Calculated properties

tetragonal perovskite barium titanium oxide, Cr interstitial (Cr$_{i}$) by DD-RSH-CAM (remark: the perfect host is probably unstable at 0 K; this charge state isn't settled) → distance from the Cr atom to its nearest neighbour, O (charge +6) 1.58 Å, distance from the Cr atom to its nearest neighbour, O (charge +3) 1.81 Å, distance from the Cr atom to its nearest neighbour, O (charge +2) 1.94 Å
substitutional Mg on one Si site 4.4 Å below the Si-terminated (112) surface of tetragonal MoSi$_2$ by RPBE on rescaled rev-vdW-DF2 geometries (remark: the same calculation in rev-vdW-DF2 missed its lab check on pure metals) → substitution energy (Mg taken from solid Mg, Si returned to solid Si) 1.47 eV
the aqueous cleavage of the Si-N bond of Si(CH3)2(NH2)-NHSiH3 (a cluster model of SiCN) by HF, 3 further explicit waters, etchant at 1 mol/L, associative path by ωB97M-V/C-PCM//B3LYP-D4 (remark: this method missed its lab check; in ωB97M-V/SMD it lies below a neighboring minimum, so is no barrier from that side) → Gibbs energy of the second transition state relative to the separated reactants (H transfer, 25 °C) 34.8 kJ/mol
*CCHCHO + *O → *CCHCO + *OH on Ir(111) by RPBE//rev-vdW-DF2 (remark: not checked against measurements) → reaction energy (each species adsorbed separately) 0.04 eV
a shorted capacitor of polar (Pca21) Hf0.5Zr0.5O2 (001) between Mo(110) electrodes, 8 cation planes thick, ordered alloy, bcc Mo strained to fit the film, abrupt single-domain model, polarization counted from cubic fluorite, with 1/6 O removed for each outermost cation at its top interface, polarized away from the top interface by r2SCAN+rVV10 (remark: not checked against measurements) → shift of the top interface's electron barrier from the stoichiometric interface's 0.06 eV
gaseous Ga(CH2Ph)Cl2⁻, doublet, anion of: (benzyl)dichlorogallium by ωB97X-D3(BJ) → Ga-C distance (center to ligand) 2.041 Å, Ga-Cl distance (center to ligand) 2.281 Å, smallest C-Ga-Cl angle 104 degrees, largest C-Ga-Cl angle 105 degrees, Cl-Ga-Cl angle 106 degrees
a-In-Ga-O (cation ratio In:Ga = 3:1), O atom (bonded to 3 In and 1 Ga; 2.80 Å from the defect) at interstitial H (charge -1; as H on metal; nearest metals Ga at 1.5 Å, In at 2.3 Å, In at 2.5 Å, In at 3.3 Å and Ga at 3.4 Å) by r2SCAN (remark: such values missed their lab check; a learned potential made the glass; usually not the lowest form at this charge; includes a lasting rearrangement of the glass; the sign means little, as η is near 1) → quadrupole coupling C_Q of ¹⁷O 2.59 MHz, field-gradient asymmetry η 0.93
Ta single atom + V_Se(top) + V_Se(bottom), same column, in free-standing 1H-MoSe$_2$ monolayer by RPBE on r2SCAN+rVV10 geometries (remark: not checked against measurements; leaving the opening costs more) → barrier to pass through the sheet from where it lands 2.10 eV
initially bare W(110), after adsorbing 4.7 F per nm², removal of one surface atom as W(g), 0.85 nm² cell by RPBE//r2SCAN+rVV10 (remark: not checked against measurements; an upper bound) → removal energy (at the easiest site found, with any ligands taken from the surface) 7.74 eV
CH2F2 adsorbed on amorphous SiO2 with 4.1 OH per nm², coverage 0.69 per nm², intact by HSE06-D3//r2SCAN+rVV10 (remark: the same calculation in r2SCAN+rVV10 missed its lab check; one small patch, and a learned potential made the glass; the surface is metastable, as it has a lower form) → adsorption energy (negative if bound) -0.47 eV
Ni adatom on a freestanding 2H-WS$_2$ monolayer by rev-vdW-DF2 (remark: not checked against measurements) → binding energy of the free neutral atom to the sheet (positive if bound) 3.17 eV
Ge vacancy near the interface of pseudomorphic Si$_{0.5}$Ge$_{0.5}$ on Si(001), in the Si$_{0.5}$Ge$_{0.5}$, 7.8 Å away from interface 1, site bonded to 2 germanium and 2 silicon atoms by HSE06 (remark: one site in one model; this method missed its lab check) → isotropic Ge-73 hyperfine coupling of the atom with the most spin (charge state -1) -193.1 MHz
HF-promoted aqueous-phase hydrolysis of the Si-O linkage in the Si(OH)$_3$-OSiH$_3$ cluster representing SiO$_2$, 1 M etchant, 3 more waters treated explicitly, associative channel by ωB97M-V/C-PCM//B3LYP-D4 (remark: this method missed its lab check) → Gibbs energy barrier at 25 °C (largest rise from the reactants or any minimum reached first) 96.5 kJ/mol, log10 of the Eyring rate per bond in s⁻¹ (25 °C, 1 mol/L of etchant) -4.1
O-doped Σ7 (321)[$\bar{1}$11] symmetric tilt grain boundary in bcc Mo, one impurity atom per 0.93 nm² by r2SCAN (remark: not checked against measurements) → free-surface segregation energy from an interstitial site in bulk Mo (negative if bound) (solute at its most stable site on either fracture surface) -4.17 eV
gaseous C3H6, name: propene by binary-encounter-Bethe (BEB) theory on Hartree-Fock orbitals with an ωB97M-V threshold (remark: not checked against measurements) → total electron-impact ionization cross section at 10 eV 0.0316 Å², total electron-impact ionization cross section at 12 eV 0.344 Å², total electron-impact ionization cross section at 15 eV 0.923 Å², total electron-impact ionization cross section at 20 eV 2.53 Å², total electron-impact ionization cross section at 30 eV 5.08 Å², total electron-impact ionization cross section at 50 eV 7.23 Å²
diffusion of the Si self-interstitial along the coincidence interface of B20 CoSi(001) with Ti-terminated TiN(111), 6:15 supercell match, relative rotation 0°, with the strain (1.5% and -2.4%) applied to TiN by PBEsol (remark: the same calculation in r2SCAN missed its lab check; an idealized interface; not relaxed in its magnetic state; the interface was relaxed in a higher electronic state) → migration barrier (along [100]) 1.74 eV, migration barrier (along [010]) 1.74 eV
amorphous In-Ga-Zn oxide (In:Ga:Zn = 1:1:2), Ga atom (bonded to 4 O at 1.83 to 1.86 Å), defect-free, quenched sample 5 by HSE06 on r2SCAN geometries (remark: such values missed their lab check; a learned potential made the glass) → quadrupole coupling C_Q of ⁷¹Ga 8.3 MHz
BN (F-43m), C on N's site next to interstitial H, in its lowest form at each charge by DD-r2SCAN (remark: not checked against measurements) → lowest principal value of the elastic dipole (positive if it expands the crystal) (charge 0) 7.5 eV, middle principal value of the elastic dipole (positive if it expands the crystal) (charge 0) 8.8 eV, highest principal value of the elastic dipole (positive if it expands the crystal) (charge 0) 13.2 eV
Co (cobalt metal) (P6$_3$/mmc, hexagonal), unsupported 0.2-nm-thick nanosheet with (0001) faces, made, 1 ML, T = 300 K, I ∥ [1$\bar{1}$00] by RPBE on rescaled PBEsol geometries (remark: not checked against measurements) → ballistic conductance per width (Fermi level shifted by -0.2 eV) 7.09 G₀/nm, ballistic conductance per width (Fermi level shifted by -0.1 eV) 7.30 G₀/nm, ballistic conductance per width (Fermi level shifted by +0.1 eV) 8.05 G₀/nm, ballistic conductance per width (Fermi level shifted by +0.2 eV) 7.97 G₀/nm
HCOO* → HCO* + O* on Ru(10$\bar{1}$1) by rev-vdW-DF2 (remark: not checked against measurements) → reaction energy (each species adsorbed separately) -0.68 eV
C (P63/mmc), graphitic structure, in tension along [0001], other stresses relaxed by r2SCAN+rVV10 → volume change (at 15% tensile strain) 15.1 %, volume change (at 17.5% tensile strain) 17.6 %, volume change (at 20% tensile strain) 20.1 %, volume change (at 22.5% tensile strain) 22.6 %
peroxide defect (q = +2) formed by hole self-trapping in amorphous In-Ga oxide with In:Ga = 1:2, charge +2, as a peroxide ion, with O bonded to In at 2.14 Å, In at 2.26 Å, and O bonded to Ga at 1.94 Å, Ga at 2.09 Å by r2SCAN (remark: a learned potential made the glass) → O-O bond length 1.477 Å, highest harmonic wavenumber of the defect's atoms, with the host held 881 cm-1, mean Bader charge of that O -0.70 e
Ni$_2$Si (dinickel silicide) (Pnma, orthorhombic), silicon atoms randomly occupying nickel lattice sites, concentration 18% on the nickel sublattice, 12.0 per 100 sites overall by PBEsol (remark: many defects may have changed form on relaxing; a cell changed shape, which a film might not allow) → root-mean-square displacement of the atoms from their lattice sites 0.35 Å, largest principal strain against the perfect crystal at equal volume (in any cell, uncertain by up to 2 points) 5.4 %
a-InGaZnO$_4$ cooled at a rate of 3 × 10¹² K/s, O atom (bonded to 1 In and 2 Ga; 3.08 Å from the defect) at an O vacancy (charge 0; the missing O was bonded to 1 In, 1 Ga and 1 Zn; nearest metals In at 1.7 Å, Zn at 2.0 Å, Ga at 2.1 Å, Zn at 2.8 Å and Ga at 3.1 Å) by LAK on r2SCAN geometries (remark: such values missed their lab check; a learned potential made the glass; it may ionize in a larger cell) → quadrupole coupling C_Q of ¹⁷O 4.27 MHz